DFT-r2SCAN predicts that (110) cleavage of cadmium sulfide (#216) (remark: this method missed its lab check; leaves out plastic flow and lattice trapping) has a Griffith K_Ic for the least tough crack-front direction of 0.214 MPa m^0.5 and an ideally brittle (Griffith) mode I toughness, maximised over crack front orientation of 0.238 MPa m^0.5.